First-principles data

r2SCAN meta-GGA run on monoclinic ordered Mg0.4Cd0.6Se0.3S0.1Te0.6 (C2, #5) finished: average volume per atom = 31.6 Å3/atom
r2SCAN meta-GGA run on cubic rubidium hexafluorotitanate(IV), neutral titanium vacancy defect, pure-element reservoirs, 36-atom supercell finished: formation energy = 20.55 eV
HISS run on Ti6NbMoC4 (R3m), neutral Ti vacancy (site 2 of 2), 24-atom cell finished: electronic density of states near the Fermi level (within about 0.4 eV) = 0.427 states/eV per atom
r2SCAN meta-GGA run on Hf5In (P4/mmm), neutral In vacancy, 24-atom cell, In-rich finished: formation energy = 2.36 eV
r2SCAN meta-GGA run on triclinic Ag5PdAl (P1, #1) finished: calculated density = 9.650 g/cc, average nearest-neighbor distance ⟨dNN⟩ = 2.758 Å, lattice parameter a = 4.824 Å, lattice constant b = 4.994 Å, c-axis lattice parameter = 5.037 Å, mean Ag–neighbor distance (12 nearest neighbors) = 2.868 Å
HSE06 hybrid DFT run on hexagonal In2AlAs3 (P63mc, #186), zinc at the indium position (site 1 of 2), 1 in every 16 substituted finished: computed widest DOS gap near the Fermi level EF = 0.975 eV, computed highest occupied to lowest unoccupied eigenvalue gap = 0.000 eV
DFT-LDA run on MoCoNi2, (001) film, thickness ≈ 8 Å, indexed as {0001} in the underlying hexagonal cell finished: electronic density of states near the Fermi level (within about 0.2 eV) = 0.838 states/eV per atom
OFR2 run on rhombohedral elemental bismuth (R-3m, #166), cobalt on a lattice site, 1 in every 32 substituted (remark: doubtful: it includes the strain energy of another functional's geometry) finished: energy of substitution = 2.08 eV
HSE06 hybrid DFT run on rhombohedral potassium azide (10-10) surface (R-3m, #166), 10.7 Å thick film finished: computed minimum direct band gap = 2.845 eV
DFT (PBEsol) run on orthorhombic InGaAl10Sb2As10 (Fmm2, #42) (remark: doubtful) finished: hole effective mass mh* harmonically averaged over directions = 0.367 mₑ
r2SCAN meta-GGA run on monoclinic ordered NbAs0.25P0.75 (Cm, #8), neutral antisite arsenic on the phosphorus sublattice (site 5 of 6), pure-element reservoirs, 32-atom supercell finished: formation energy = 0.66 eV
HSE12+SOC run on rhombohedral Rh3Al4 (0001) surface (R-3m, #166), 13.4 Å thick film finished: electronic density of states near the Fermi level (within about 0.2 eV) = 0.372 states/eV per atom